Computed values

Within PBEsol, the (110) face of cubic TiW3 (space group Fm-3m) (6.7 Å film) is found to have an E_surf of 3.21 J m-2.
tetragonal WMoNi2 (space group P4/mmm) was studied in HSE06, where its density of states within about 0.4 eV of the Fermi energy equals 0.653 states/eV per atom.
A (101) film of NbPd (about 9 Å thick ({111} on the underlying cubic axes), with Mn for the outermost Nb) was studied in PBEsol, where its mean nearest-neighbor separation equals 2.687 Å, its thickness t measured between outermost atomic centres equals 6.726 Å and its nearest-neighbour separation between a substitutional atom and the host film equals 2.685 Å.
The (100) face of monoclinic Nb4Pt (space group C2/m) (6.6 Å film) was studied in r2SCAN, where its E_surf equals 3.39 J m-2.
Within r2SCAN, a neutral Ca-on-Mg antisite (Ca_{Mg}) in hexagonal Ca5Mg (space group P-62m) (36-atom cell) is found to have a density of states within about 0.4 eV of the Fermi energy of 1.083 states/eV per atom.
monoclinic Mo4Se3Te5 (space group Cm) was studied in r²SCAN+rVV10, where its enthalpy of formation equals -0.45 eV per atom.
Within SevenNet-0 (machine-learned potential), a neutral Ni-on-Cr antisite (Ni_{Cr}) in hexagonal CrNi3 (space group P6_3/mmc) (24-atom cell, Ni-rich) is found to have a formation enthalpy of -0.27 eV.
Co substituting for Ca in CaCu2O3 (space group Pmmn) (1 in 8) was studied in HSE03 (remark: doubtful: the cell isn't fully relaxed), where its density of states within about 0.4 eV of the Fermi energy equals 0.000 states/eV per atom, its total spin moment ms of the cell equals 5 Bohr magnetons and its largest atomic spin magnetic moment equals 2.630 Bohr magnetons.
Within LDA, hexagonal BaCaAs2 (space group P-6m2) (remark: doubtful: it includes the strain energy of another functional's geometry) is found to have an enthalpy of formation of -1.08 eV per atom.
Within PBEsol, Ca4Bi3SbO14 (space group C2/m) is found to have a cell volume per atom of 13.8 Å³ per atom.
Within HSE06, the (10-10) face of hexagonal Mg6PtGa2 (space group P-62m) (13.4 Å film) (remark: doubtful: it includes the strain energy of another functional's geometry) is found to have an E_surf of 0.84 J m-2.
monoclinic Ba4Sr2O5N (space group C2) (close pair) was studied in PBEsol, where its theoretical max. energy gap near EF equals 0.496 eV and its theoretical energy gap between occupied and unoccupied states equals 0.115 eV.
Ge substituting for Si in LaRu2Si2N (space group I4/mmm) (25% Ge) was studied in PBEsol+DMFT, where its largest screened d-shell local moment in the paramagnetic phase equals 0.054 Bohr magnetons and its maximum instantaneous local moment of a d shell equals 1.433 Bohr magnetons.
Within r²SCAN+D3(BJ), a sheet of rhombohedral NbSn2S6 (space group R-3) (1 layer) is found to have a cleaving energy of 0.31 J m-2.
Within r²SCAN+D3(BJ)+SOC, Se substituting for P in La8SbP3Te4 (space group R-3m) (1 in 6) is found to have a density of states within about 0.4 eV of the Fermi energy of 0.437 states/eV per atom.
tetragonal PbCdHg2Se4 (space group I-42m) was studied in PBEsol, where its electron band mass equals 0.23 mₑ.